According to DFT (PBEsol), the (11-20) surface of BaHfN2 (R3m) (9.1 Å film) has an average distance from each atom to its closest neighbor of 2.128 Å, a distance between the top and bottom atomic planes of the slab of 8.300 Å and a shortest interatomic distance d<sub>min</sub> of 1.944 Å. At the DFT (PBE) level, a (100) film of CaN2 (about 9 Å thick, with Mg for the outermost Ca) shows an average distance from each atom to its closest neighbor of 1.609 Å, a thickness d from the bottommost to the topmost atom of 7.436 Å and a nearest-neighbor distance between a substituted site and the rest of the film of 2.189 Å. According to EAM (force field), Co6Cu (R-3m) has a bulk modulus B<sub>0</sub> of 165 GPa. According to HSE06@PBE, the (10-10) surface of 2H-SiC (P63mc) (5.3 Å film, hydrogen-capped) has a conduction band minimum below the vacuum level of 1.2 eV. At the rev-vdW-DF2 level, an ultrathin sheet of rhombohedral SnTe (R-3m, #166) (3 layers) shows an ionization potential of 4.4 eV. At the DFT (PBEsol) level, a neutral gallium vacancy defect (site 1 of 3) in trigonal ordered In<sub>0.5</sub>Ga<sub>0.5</sub>N (P3m1, #156) (36-atom cell) (remark: doubtful: the moment doesn't fit the electron count, so bands are partly filled on this k-mesh) shows a calculated E<sub>LUMO</sub> − E<sub>HOMO</sub> of 0.000 eV. According to PET-OMAD-S+D3(BJ) (machine-learned potential), the (11-20) trigonal MgHgZnS<sub>3</sub> surface (P3m1, #156) (6.0 Å film) has a γ<sub>surf</sub> of 0.7 J m⁻². At the DFT (PBE) level, MoGe2 (Pnma) shows a density of states within about 0.4 eV of the Fermi energy of 0.142 states/eV per atom. According to DFT (PBEsol), a neutral Al vacancy in MgInAlO4 (Imma) (28-atom cell) has a mean outward displacement of first-shell atoms from the defect site of 0.314 Å and a maximum atomic displacement in the host lattice of 0.363 Å. According to MACE-MPA-0 (machine-learned potential), a neutral cobalt vacancy defect in tetragonal Fe<sub>7</sub>Co (I4/mmm, #139) (under -2.4% of biaxial strain in the (001) plane, 32-atom cell, Co-rich) has an E<sub>f</sub> of 1.9 eV. At the PBE+D3(BJ) level, the (10-11) trigonal CaCd<sub>2</sub>Sb<sub>2</sub> surface (P-3m1, #164) (7.1 Å film) (remark: doubtful: it includes the strain energy of another functional's geometry) shows a γ<sub>surf</sub> of 0.7 J m⁻². At the r2SCAN meta-GGA level, a neutral iridium vacancy defect in C15 SrIr<sub>2</sub> (24-atom cell) shows a density of states within about 0.4 eV of the Fermi energy of 0.842 states/eV per atom. At the DFT (PBE) level, the (111) surface of K2S (Fm-3m) (17.0 Å film) shows a conduction band minimum below the vacuum level of 1.1 eV. According to DFT (PBEsol), Ba3In2O5F2 (I4/mmm) has a calculated maximum gap around the Fermi energy of 1.828 eV and a calculated E<sub>LUMO</sub> − E<sub>HOMO</sub> of 1.828 eV. At the r2SCAN meta-GGA level, a neutral gold vacancy defect in MgAgAs-type YAuPb (24-atom cell) shows a density of states within about 0.4 eV of the Fermi energy of 0.183 states/eV per atom. At the r2SCAN meta-GGA level, the (110) tetragonal PbSn<sub>4</sub>Se<sub>5</sub> surface (I4/mmm, #139) (12.0 Å film) shows a conduction band minimum below the vacuum level of 3.4 eV. According to r2SCAN meta-GGA, the (110) tetragonal Co<sub>2</sub>PdNi<sub>2</sub> surface (I4mm, #107) (5.3 Å film) has an electron work function of 4.8 eV. At the MACE-MPA-0 (machine-learned potential) level, an ultrathin sheet of monoclinic Hf<sub>2</sub>ZrS<sub>4</sub>Te<sub>2</sub> (C2/m, #12) (1 layer) (remark: doubtful: it includes the strain energy of another functional's geometry) shows a formation energy from the elements of -1.3 eV atom⁻¹. According to r2SCAN meta-GGA, a neutral Si-on-Ni antisite in CoNiSi4 (P4/mmm) (24-atom cell, from the pure elements) (remark: doubtful: it includes the strain energy of another functional's geometry) has an E<sub>f</sub> of 3.4 eV. At the r2SCAN meta-GGA level, orthorhombic ordered W<sub>0.5</sub>Mo<sub>0.5</sub>SO (Cmmm, #65) shows a calculated E<sub>gap</sub> of 0.0 eV. At the PBEsol+D3(BJ) level, a sheet of rhombohedral Bi2Se3 (R-3m) (1 layer) shows a conduction band minimum below the vacuum level of 4.9 eV. At the r2SCAN meta-GGA level, the (101) ThCr2Si2-type LaCo<sub>2</sub>P<sub>2</sub> surface (3.5 Å film) shows a density of states within about 0.2 eV of the Fermi energy of 0.748 states/eV per atom, a near-E<sub>F</sub> spin polarization of -65.71 % and a maximum atom-resolved spin moment of 0.824 μ_B. At the LAK level, orthorhombic ordered Al<sub>0.5</sub>In<sub>0.5</sub>P<sub>0.5</sub>As<sub>0.5</sub> (I2<sub>1</sub>2<sub>1</sub>2<sub>1</sub>, #24) (remark: doubtful: it includes the strain energy of another functional's geometry) shows a formation energy from the elements of -0.6 eV atom⁻¹. According to vdW-DF-cx, V substituting for Sn in Cu2ZnSnSe4 (I-42m) (1 in 4) has a total spin magnetic moment of the cell of 0.926 μ_B and a maximum atom-resolved spin moment of 1.339 μ_B. At the WC level, willemite-II Si3N4 (I-43d) shows a calculated maximum gap around the Fermi energy of 3.970 eV and a calculated E<sub>LUMO</sub> − E<sub>HOMO</sub> of 3.970 eV. When Si3N4 (amorphous) is measured, the band gap is 5.0 eV (approximate value). At the DFT (PBEsol) level, orthorhombic ordered TiGa<sub>0.25</sub>Al<sub>0.75</sub> (Cmmm, #65) shows a cell parameter a of 5.571 Å, a cell length b of 11.14 Å and a cell parameter along the c axis of 4.015 Å. At the WC level, the (0001) trigonal CoIr<sub>2</sub> surface (P-3m1, #164) (6.4 Å film) shows a density of states within about 0.2 eV of the Fermi energy of 1.647 states/eV per atom, a near-E<sub>F</sub> spin polarization of 20.41 % and a maximum atom-resolved spin moment of 1.740 μ_B. At the DFT (PBEsol) level, tetragonal ordered Cs<sub>0.5</sub>K<sub>0.5</sub>HF<sub>2</sub> (I422, #97) (remark: doubtful: the cell and its end members may not have kept one structure) shows a mixing energy relative to KHF<sub>2</sub> and CsHF<sub>2</sub> in the I4/mcm structure of 23.27 meV/atom. According to DFT (PBE), tetragonal SnS<sub>2</sub> (I-42d, #122) has a cell parameter a of 6.139 Å, a cell parameter along the c axis of 9.852 Å, a ρ of 3.271 g/cm³, an average distance from each atom to its closest neighbor of 2.434 Å and a shortest interatomic distance d<sub>min</sub> of 2.434 Å. In experiments on SnS2 (P-3m1), the density is 4.49 g/cm³. According to DFT (PBEsol), the (110) monoclinic AuCu<sub>2</sub>Sn<sub>3</sub> surface (C2/m, #12) (4.1 Å film) has a γ<sub>surf</sub> of 0.8 J m⁻². According to DFT (PBE), the (100) tetragonal RhCuAl<sub>4</sub> surface (I422, #97) (11.9 Å film) has a density of states within about 0.2 eV of the Fermi energy of 0.448 states/eV per atom. According to rev-vdW-DF2, V substituting for W in TaWSe2Te2 (P-6m2) (1 in 4) (remark: doubtful) has a density of states within about 0.4 eV of the Fermi energy of 0.523 states/eV per atom.